First-principles data

Pb4TeSe3 [Pm-3m], neutral Te vacancy, 32-atom cell, from the pure elements; PET-OMAD-S (machine-learned potential); defect formation energy 1.5 eV
ordered Ge0.1Si0.9 [#160], neutral Si-on-Ge antisite, Si-rich environment, 40 atoms per supercell; DFT (PBEsol); defect formation energy 0.1 eV
La-Pt-Pd compound La2Pt3Pd3 [#115], neutral Pt vacancy defect (next to 4 La, 4 Pd and 4 Pt), 32-atom supercell, referenced to the pure elements; DFT-LDA; defect formation energy 1.2 eV
Sr-Zn compound SrZn13 [#226], neutral interstitial Sr, Zn-rich environment, 28 atoms per supercell; DFT (PBEsol); defect formation energy 7.2 eV
InS (indium sulfide) [#187], neutral In vacancy defect (site 1 of 2), In-rich environment, 32 atoms per supercell; PBE+D3(BJ); defect formation energy 2.8 eV
ordered Hf0.4Zr0.2Ti0.4N [#12], neutral N vacancy defect (next to 2 Hf, 2 Ti and 2 Zr), 30-atom supercell, referenced to the pure elements; RPBE (remark: doubtful: it includes the strain energy of another functional's geometry); defect formation energy 3.0 eV
Pt3S3Se2Te [#8], neutral S-on-Se antisite (site 1 of 2), 27-atom supercell, referenced to the pure elements; PET-MAD-S 1.6 (machine-learned potential) (remark: doubtful: it includes the strain energy of another functional's geometry); defect formation energy -0.1 eV
ordered Hf0.4Zr0.6N [#12], neutral Hf vacancy defect, 30-atom supercell, referenced to the pure elements; DFT (r2SCAN); defect formation energy 2.0 eV
wolframite InO4Ta, neutral Ta vacancy defect, 24-atom supercell, referenced to the pure elements; MACE-MPA-0 (machine-learned potential); defect formation energy 17.4 eV
In3PAs2 [P3m1], neutral In vacancy (next to 3 As and 1 P), 24-atom cell, from the pure elements; DFT (PBE) (remark: doubtful: it includes the strain energy of another functional's geometry); defect formation energy 2.7 eV
Sc6InN7 [C2/m], neutral Sc vacancy (site 1 of 3), 28-atom cell, from the pure elements; SevenNet-l3i5 (machine-learned potential); defect formation energy 7.6 eV
CN3Nb2V2 [#1], neutral N vacancy defect (next to 2 Nb and 4 V), 32-atom supercell, referenced to the pure elements; MACE-MPA-0 (machine-learned potential); defect formation energy 1.1 eV